First-principles data

| Crystal | Symmetry | System | Theory | Remark | Result |
|---|---|---|---|---|---|
| SnPtS2Se2 | - | isolated sheet, +0.5% in-plane uniaxial strain perpendicular to the shortest lattice vector | GLLB-SC | - | hole eff. mass (directional harmonic avg.) 0.447 m_e |
| NaThCuS3 | No. 63 | - | r²SCAN | doubtful | hole eff. mass (directional harmonic avg.) 1.238 m_e |
| Al4P3As | Amm2 | +2.4% uniaxial strain along [010], other dimensions held | LDA | - | hole eff. mass (directional harmonic avg.) 0.302 m_e |
| Na3NbO8 | No. 121 | - | GGA-PBE | doubtful | hole eff. mass (directional harmonic avg.) 5.657 m_e |
| MgV2O6 (magnesium metavanadate) | No. 12 | uniaxially strained by +1.6% along [100], zero transverse strain | GGA-PBEsol | - | hole eff. mass (directional harmonic avg.) 3.282 m_e; total energy per atom referenced to zero strain 0.453 meV atom⁻¹; uniaxial stress σ (positive in tension) 0.925 GPa |
| ordered AlSb0.25As0.75 | No. 215 | - | GGA-PBEsol | - | hole eff. mass (directional harmonic avg.) 0.197 m_e |
| ordered YScAl0.5In0.5N3 | No. 10 | (001) biaxial strain, ε∥ = -4.5%, ε⊥ = 0 | GGA-PBEsol | doubtful | hole eff. mass (directional harmonic avg.) 0.433 m_e |
| ordered Mg0.125Cd0.125Zn0.75O | No. 8 | -0.5% equibiaxial strain in (001) | LDA | - | hole eff. mass (directional harmonic avg.) 0.511 m_e |